A surface O atom (bonded to H and 2 Al, and to Al of the adsorbate; level with the adsorbate-free surface's top heavy atom; one of 2 alike) beside the adsorbed product of the step O-H* + Al(OiPr)3 → O-Al(OiPr)2* + iPrOH on hydroxyl-terminated α-Al2O3(0001) at a bridging OH coverage of 15.3 nm⁻² (θ = 0.73 nm⁻²) was studied in HSE06 ΔSCF on r2SCAN+rVV10 geometries (remark: its lab check passed, but had no case like this; the product may have lower forms), where its O 1s BE (vs. E_vac of the adsorbate-free surface, one-point calibration to experiment) equals 536.24 eV and its O 1s binding energy shift relative to the substrate peak equals 2.08 eV. Within PBEsol ΔSCF on r2SCAN+rVV10 geometries, an O atom (in ClOV; bonded to V; accepting an H bond from O) of the adsorbed product of the step O-H* + O-VOCl2* → (O)2VOCl* + HCl (earlier: VOCl3 binds at O-H and loses Cl as HCl) on amorphous SiO2 with a surface OH density of 4.1 nm⁻² (θ = 0.69 nm⁻²) (remark: its lab check passed, but had no case like this; one small patch, and a learned potential made the glass; the surface is metastable, as it has a lower form; the product may have lower forms) is found to have an O 1s BE (vs. E_vac of the adsorbate-free surface, one-point calibration to experiment) of 537.58 eV and an O 1s binding energy shift relative to the substrate peak of -0.58 eV. Within HSE06 ΔSCF on r2SCAN+rVV10 geometries, a surface O atom (bonded to H and 2 Ti, and to Ti of the adsorbate; donating an H bond to O; 1.2 Å below the adsorbate-free surface's top heavy atom) beside the adsorbed product of the step O-H* + Ti(OEt)4 → O-Ti(OEt)3* + EtOH on hydroxylated anatase TiO2(001) surface (4.7 terminal OH/nm²) (θ = 0.78 nm⁻²) (remark: its lab check passed, but had no case like this; the real surface's full reconstruction is left out; the product may have lower forms) is found to have an O 1s BE (vs. E_vac of the adsorbate-free surface, one-point calibration to experiment) of 537.16 eV and an O 1s binding energy shift relative to the substrate peak of 1.40 eV. Within r2SCAN ΔSCF on r2SCAN+rVV10 geometries, an O atom (in CO; bonded to C) of reacted CO (inserted into a surface Si-Si bond) on (2×2) adatom and rest-atom reconstruction of bare Si(111) (θ = 0.65 nm⁻²) (remark: the real surface's full reconstruction is left out; other products may be lower; less sure, as electrons probably drifted into a level that the hole pulls down) is found to have an O 1s BE (vs. E_vac of the adsorbate-free surface, one-point calibration to experiment) of 535.87 eV.